Computed values

Task: estimate the HISS result for N on Si's site near the interface of pseudomorphic Si0.75Ge0.25 on Si(001) (0.3 Å into the Si0.75Ge0.25 from interface 1, at a site bonded to 1 Ge + 3 Si, Fermi level at the VBM of Si0.75Ge0.25, against N2 molecules and Si) (remark: one site in one model; not checked against measurements).
Answer: ΔH_f (q = +1) 1.55 eV, ΔH_f (q = 0) 1.67 eV and ΔH_f (q = -1) 2.51 eV

Q: What does r2SCAN ΔSCF on r2SCAN+rVV10 geometries give for an N atom (in C12H33N4Zr; bonded to H, 2 C and Zr; donating an H bond to O) of reacted Zr(NEtMe)4 (turned into C12H33N4Zr (with H from the slab, on O)) on non-crystalline Al₂O₃ carrying 7.2 OH per nm² of surface (at a coverage of 0.45/nm²) (remark: its lab check passed, but had no case like this; one small patch, and a learned potential made the glass; the surface is metastable, as it has a lower form; other products may be lower)?
A: The N 1s core ionization energy (relative to the vacuum level of the surface with no adsorbate, calibrated using one experimental peak) is 404.64 eV.

Q: What does rev-vdW-DF2 give for the reaction Al(acac)(CH3)2* → Al(acac)(CH3)* + CH3* on Mo(111) (acac: acetylacetonate) (remark: this method puts whole depositions too far uphill)?
A: The energy of reaction with all species adsorbed separately is -0.34 eV.

Q: What does DFT-r2SCAN give for a Zn atom (bonded to 4 O; to 5 O without the defect; 2.82 Å from the defect) at interstitial H (charge -1; as a hydroxyl; nearest metals Zn at 2.5 Å, In at 2.7 Å, Zn at 2.7 Å, Zn at 2.8 Å and In at 3.1 Å) in a-In–Ga–Zn–O with cation ratio In:Ga:Zn = 2:1:3 (remark: not checked against measurements; a learned potential made the glass; metals trap two of the electrons, and in HSE06 such forms are almost never as stable as charge +1; includes a lasting rearrangement of the glass; without the cell's charged background, about 0.2 eV higher per unit of positive charge; with the core hole its sign may differ)?
A: The initial-state contribution to the Zn 1s binding energy shift from the average over Zn atoms in the defect-free film is 0.02 eV and the initial-state chemical shift of the Zn 1s XPS binding energy from the same atom's defect-free value is 0.01 eV.

Q: What does r2SCAN ΔSCF give for an O atom (bonded to 2 Hf at 2.01 to 2.63 Å, 1 Zr at 2.13 Å and 1 La at 2.26 Å; bonded to the added La; 4.0 Å into the orthorhombic Hf0.5Zr0.5O2 from the electrode's outer plane that the polarization points away from) at La on Zr's site (2.9 Å into the orthorhombic Hf0.5Zr0.5O2 from the electrode's outer plane that the polarization points away from) in a stack of TiN(111)/o-Hf₀.₅Zr₀.₅O₂/TiN(111) capacitor with 5.6 excess O atoms/nm² (remark: atoms' shifts narrowly missed their lab check; one small model of the interface; the oxide has a head-to-head domain wall; the oxide's binding energies are probably too high)?
A: The O 1s BE (vs. E_F, calibrated to one measured line) is 531.12 eV.

Task: estimate the DFT-PBEsol result for a single Co adatom on Ru(0001) with W in a quarter of its top layer (remark: not checked against measurements; the added element's arrangement is assumed).
Answer: E_d (hopping, easiest direction) 0.308 eV

Q: What does PBEsol at r2SCAN's lattice give for N on O's site next to a vacancy of Y in cubic Y2O3 (space group Ia-3) (charge +4, C1 symmetry, local vibrational mode: the highest of 6, mainly a stretch of O-N) (remark: its lab check passed, but had no case like this)?
A: The ν_harm is 1437 1/cm.

Task: estimate the DFT-r2SCAN result for an H atom (neighbours Zn at 1.80 Å (which has 5 O), In at 1.93 Å (4 O); nearest O at 2.59 and 2.71 Å) at an O vacancy holding one H (charge -1; as H on metal; the missing O was bonded to 2 In, 1 Ga and 1 Zn; nearest metals Zn at 2.0 Å, Ga at 2.1 Å, In at 2.3 Å, In at 2.5 Å and In at 3.2 Å) in a-In–Ga–Zn–O with cation ratio In:Ga:Zn = 3:1:1 (remark: such values missed their lab check, which had only other elements; a learned potential made the glass; it may ionize in a larger cell; metals trap two of the electrons, and in HSE06 such forms are almost never as stable as charge +1).
Answer: ²H quadrupole coupling C_Q (eQV_zz/h) 0.056 MHz and EFG asymmetry parameter η 0.13

Task: estimate the RPBE//r2SCAN+rVV10 result for the reaction Hf(OH)* + 3 F* → Hf vacancy + HfF3(OH)(g) at a top Hf atom (originally bonded to 6 F) on (100) HfF₄ surface (simulation cell with a 1.52 nm² cross-section parallel to the surface) (remark: not checked against measurements).
Answer: etch product desorption energy 1.07 eV

Task: estimate the RPBE result for interstitial O at the coincidence interface of C54 TiSi2(001) with bcc Ta(110) (solute areal density 1/(1.18 nm²), lattice-matched with 6:15 surface cells at a relative rotation of 10.7°, Ta lattice strained 1.6% and 0.2%, lattice parameters ordered a < b < c) (remark: the same calculation in r2SCAN missed its lab check; an idealized interface, with no sites tried inside the Ta; the conductor would break within itself first).
Answer: change in ideal work of separation per segregant atom, Rice-Wang thermodynamic model, segregant on the TiSi₂ fracture surface (negative if embrittling) -0.59 eV

Task: estimate the DFT-HSE06 result for a Si dopant on a B site next to a H interstitial in hexagonal boron nitride (at the measured lattice, charge +1, spin 1/2, about Cs symmetry, nucleus: N with 1 H at 1.03 Å, 2 B at 1.52 Å and 1 Si at 1.80 Å, 1.8 Å from the atom with the most spin) (remark: this charge is never the stable one).
Answer: ¹⁴N isotropic hyperfine coupling constant 37.1 MHz, nitrogen-14 anisotropic hyperfine parameter (A∥ − a)/2 3.10 MHz, ¹⁴N NQCC 1.74 MHz, EFG asymmetry parameter η 0.82, spin density integrated over the atom's Voronoi cell 0.061 electrons and site-projected net spin of s character (PAW sphere) 0.012 electrons

Q: What does HSE06 on r2SCAN geometries give for an O atom (bonded to 1 In and 2 Ga; 3.08 Å from the defect) at an O vacancy holding one H (charge +1; as H on metal; the missing O was bonded to 1 In and 2 Ga; nearest metals Ga at 1.8 Å, In at 2.2 Å, Ga at 2.5 Å, Ga at 3.4 Å and Ga at 3.8 Å) in a-In–Ga–Zn–O with cation ratio In:Ga:Zn = 2:3:1 (remark: such values missed their lab check; a learned potential made the glass)?
A: The nuclear quadrupole coupling constant C_Q of ¹⁷O is 5.58 MHz.

Task: estimate the transition-state theory with Eckart tunneling on r2SCAN-D4//ωB97X-D3(BJ) result for the protonolysis reaction HfCl₄(g) + PH₃(g) → Hf(PH₂)Cl₃(g) + HCl(g) (remark: the same calculation in ωB97M-V missed its lab check on rates).
Answer: log10(k_∞/cm³ molecule⁻¹ s⁻¹) at 100 °C -31.6, log10(k_∞/cm³ molecule⁻¹ s⁻¹) at 200 °C -27.5, log10(k_∞/cm³ molecule⁻¹ s⁻¹) at 300 °C -24.8 and log10(k_∞/cm³ molecule⁻¹ s⁻¹) at 400 °C -22.9

Task: estimate the DFT-r2SCAN result for a Zn atom (bonded to 4 O and 1 H; to 4 O without the defect; 1.87 Å from the defect) at an O vacancy with one H 2.1 Å away (charge -1; as H on metal; the missing O was bonded to 1 Ga and 3 Zn; the metals nearest to the vacant site are Ga at 1.5 Å, Zn at 1.7 Å, Zn at 1.8 Å, Zn at 2.0 Å and Zn at 3.3 Å) in a-In–Ga–Zn–O with cation ratio In:Ga:Zn = 1:1:2 (remark: not checked against measurements; a learned potential made the glass; it may ionize in a larger cell; metals trap two of the electrons, and in HSE06 such forms are almost never as stable as charge +1; without the cell's charged background, about 0.2 eV higher per unit of positive charge; with the core hole its sign may differ).
Answer: initial-state contribution to the Zn 1s binding energy shift from the average over Zn atoms in the defect-free film 0.13 eV and initial-state chemical shift of the Zn 1s XPS binding energy from the same atom's defect-free value 0.11 eV

Task: estimate the r2SCAN+rVV10 result for the ligand transfer F* + Si(CH3)3(NMe2) → NMe2* + SiF(CH3)3, which hands NMe2 to a top Hf atom (originally bonded to 5 F and 3 O) on m-HfO₂(1̄11) fluorinated to 18.3 F per nm² (simulation cell with a 1.31 nm² cross-section parallel to the surface) (remark: not checked against measurements; the starting site has a lower form; the surface is metastable, as it has a lower form).
Answer: initial-state adsorption energy E_ads (negative values indicate binding) -0.64 eV, overall reaction energy, separated reactants to separated products 0.12 eV, ΔE from separated reactants to adsorbed products, prior to desorption -0.25 eV, desorption energy of the product molecule 0.38 eV and reaction energy from the separated reactants to the separated products, in the surface's lowest form found -0.07 eV

Q: What does DFT-HSE06 give for a Mg dopant on a Ti site next to a H interstitial in anatase (titania) (charge 0, spin 1/2, about Cs symmetry, nucleus: Ti with 6 O at 1.84 to 2.06 Å, 2.06 Å from the atom with the most spin, the higher in isotropic coupling's size of 2 such) (remark: this charge is never the stable one)?
A: The smallest-magnitude principal value of the ⁴⁷Ti hyperfine tensor is 3.00 MHz, the ⁴⁷Ti principal hyperfine coupling constant (intermediate in magnitude) is 3.50 MHz, the principal value of A(⁴⁷Ti) with the largest magnitude is 3.62 MHz and the core-polarization (CP) term of the ⁴⁷Ti contact hyperfine interaction is -1.18 MHz.

Q: What does LC-ωPBE-D3(BJ)/SMD//B3LYP-D4 give for the aqueous cleavage of the Si-Cl bond of SiH3-Cl by HF2⁻ (3 further explicit waters, etchant at 1 mol/L, associative path) (remark: this method missed its lab check; no saddle was found, so a constrained structure stands in for it)?
A: The Gibbs free energy change ΔG on going from the separated reactants to the second TS (Si–Cl scission) at 25 °C is -10.9 kJ mol⁻¹.

Q: What does r2SCAN on HSE06 geometries give for an In dopant on a Ga site next to a S dopant on an O site in β-gallium(III) oxide (space group C2/m, no. 12) (charge +1, spin 1/2, on the O site with 3 Ga at a mean 1.91 Å and the Ga site with 6 O at a mean 2.00 Å, about C1 symmetry, nucleus: Ga with 4 O at 1.81 to 1.89 Å, 2.88 Å from the atom with the most spin) (remark: this charge is never the stable one; the isotropic part lacks core polarization; in a test radical the isotropic part was over 25% off the all-electron value)?
A: The Fermi contact term for ⁶⁹Ga is -42.2 MHz and the Ga-69 dipolar hyperfine constant A_dip (A∥ = A_iso + 2A_dip) is -1.25 MHz.

Q: What does DFT-HSE06 give for a V_O–2H complex near the HfO₂/Ge(001) interface (d = 0.4 Å from interface 1 (upper Ge(001)/a-HfO₂ interface) into amorphous HfO₂) (remark: one site in one model; one charge is only metastable; the passivant doesn't stay bonded at the defect; includes a wider rearrangement of the stack; this method missed its lab check)?
A: The ε(+2/+1) − E_VBM, Ge is 1.04 eV.

Q: What does rev-vdW-DF2 give for solid W(iPr-amd)(C3H7N)Cl3 (C3H7N has SMILES CC(C)[N-2]) (type: molecular crystal, space group: P21/c, Z (primitive): 8, model: ordered (actual crystal disordered))?
A: The density ρ is 1.844 g/cm3 and the lattice constant along the unique axis is 13.632 angstrom.

Q: What does HSE06 ΔSCF on r2SCAN+rVV10 geometries give for a surface O atom (bonded to H and Zr, and to Si of the adsorbate; 0.2 Å above the adsorbate-free surface's top heavy atom) beside intact adsorbed SiH2Cl2 on hydroxyl-covered monoclinic ZrO₂(1̄11) with a bridging OH density of 4.5 × 10¹⁴ cm⁻² (at a coverage of 0.75/nm²) (remark: its lab check passed, but had no case like this; at best metastable, as a reacted form is lower; a bond of the surface opens)?
A: The O 1s core ionization energy (relative to the vacuum level of the surface with no adsorbate, calibrated using one experimental peak) is 536.94 eV and the O 1s BE shift from the substrate signal is 2.30 eV.

Q: What does DFT-r2SCAN give for an O dopant on a Sb site in cubic gallium antimonide (N↑ − N↓ equivalent to 1 μB at q = 0 and 0 μB at q = -1, higher-lying local minimum at q = -1) (remark: one charge is never the lowest (negative U); this method missed its lab check)?
A: The (0/1-) defect level above the top of the valence band is 0.33 eV and the (0/1-) defect level below the bottom of the conduction band is 0.09 eV.

Q: What does r2SCAN+rVV10 give for a surface Rh atom (bonded to 9 Rh, and to I of the adsorbate; 0.1 Å above the adsorbate-free surface's top heavy atom; one of 3 alike) beside intact adsorbed HI on pristine Rh(111) (at a coverage of 1.01/nm²) (remark: at best metastable, as a reacted form is lower)?
A: The minimum bond distance r_min(Rh–Rh) is 2.65 angstrom, the maximum bond distance r_max(Rh–Rh) is 2.76 angstrom and the Rh–I(ads) bond length is 2.63 angstrom.

Q: What does optB86b-vdW on r2SCAN geometries give for Sn on Re's site in Re (space group P63/mmc) (remark: not checked against measurements)?
A: The solution energy of Sn relative to bulk Sn is 1.41 eV.

Task: estimate the DFT-r2SCAN result for an H atom (neighbours Ga at 1.54 Å (which has 3 O); nearest O at 2.52 and 2.63 Å) at an O vacancy with one H 4.3 Å away (charge 0; as H on metal; the missing O was bonded to 3 Ga; the metals nearest to the vacant site are Ga at 1.7 Å, Zn at 2.0 Å, In at 2.1 Å, Ga at 3.1 Å and Zn at 3.4 Å) in a-In–Ga–Zn–O with cation ratio In:Ga:Zn = 1:4:1 (remark: a learned potential made the glass; this form is never the stable one in HSE06).
Answer: spin-up minus spin-down s-electron count in the atomic PAW sphere 0.001 electrons

Q: What does r2SCAN+rVV10 on rescaled r2SCAN geometries give for He trapped at a vacancy of N in Ti₂N (dititanium nitride) (space group P4₂/mnm, no. 136) (remark: not checked against measurements)?
A: The log10 of the vacancy concentration per host atom required to trap 50% of the He at 100 °C is -5.6, the log10 of the vacancy concentration per host atom required to trap 50% of the He at 400 °C is -3.1 and the log10 of the vacancy concentration per host atom required to trap 50% of the He at 800 °C is -2.0.

Task: estimate the DFT-r2SCAN result for Pt at the coincidence interface of Ru(0001) with bcc Ta(110) (Γ = 1/0.76 atoms/nm², 6:5 interface supercell, twisted by 19.5°, Ta lattice strained 0.2% and -1.8%) (remark: not checked against measurements; an idealized interface, with no sites tried inside the Ta).
Answer: E_seg at the most favorable segregation site, relative to a substitutional site in bulk Ru (negative if bound) -0.50 eV

Q: What does PBEsol at r2SCAN's lattice give for Ga on In's site next to N on O's site in bixbyite In2O3 (space group Ia-3) (charge +2, C1 symmetry, local vibrational mode: the highest of 2, mainly a stretch of O-N) (remark: its lab check passed, but had no case like this)?
A: The ν_harm is 1084 1/cm.

Task: estimate the DFT-r2SCAN result for an H atom (neighbours Ga at 1.59 Å (which has 3 O), Zn at 1.92 Å (4 O); nearest O at 2.52 and 2.72 Å) at an O vacancy holding two H (charge +2; as one H on metal and a hydroxyl; the missing O was bonded to 2 Ga and 1 Zn; nearest metals Ga at 1.7 Å, Zn at 2.0 Å, Ga at 2.5 Å, Zn at 2.9 Å and Ga at 3.1 Å) in amorphous gallium zinc oxide with an atomic Ga:Zn ratio of 2:1 (remark: such values missed their lab check, which had only other elements; a learned potential made the glass; includes a lasting rearrangement of the glass).
Answer: ²H quadrupole coupling C_Q (eQV_zz/h) 0.073 MHz and EFG asymmetry parameter η 0.27

Q: What does DFT-r2SCAN give for an Al dopant on a Ga site next to a Ga-site vacancy in α-gallium(III) nitride (charge -2, C1 symmetry, local vibrational mode: the 3rd highest of 5 found about its light atoms, in a phonon gap) (remark: its lab check passed, but had no case like this)?
A: The ν_harm is 457 1/cm and the mode wavenumber in the harmonic approximation (one N 1.80 Å from the defect's Al labelled as ¹⁵N rather than ¹⁴N) is 451 1/cm.

Q: What does HSE06-D3(BJ)//r2SCAN+rVV10 give for the reaction Al (adatom) + Ga (top layer) → Al (top layer) + Ga (adatom) (an adatom's exchange into the top layer) on clean (110) face of GaAs (cell cross-section 1.35 nm² parallel to the surface) (remark: not checked against measurements)?
A: The ΔE‡_rev, largest rise from a minimum to a saddle is 1.58 eV.

Task: estimate the dielectric-dependent r2SCAN hybrid on r2SCAN geometries result for Na on Al's site at the threading mixed (a+c) dislocation in AlN (aluminum nitride) (space group P6₃mc, no. 186) (b = (1/3)⟨11-23⟩, u = [0001], gliding on (11̄00), lowest-energy core of those found, linear defect density 1/(10.0 Å)) (remark: the same calculation in r2SCAN missed its lab check in Si; may not be converged with the cell's size).
Answer: E_b to the dislocation (q = -2, E_b > 0 attractive) 3.00 eV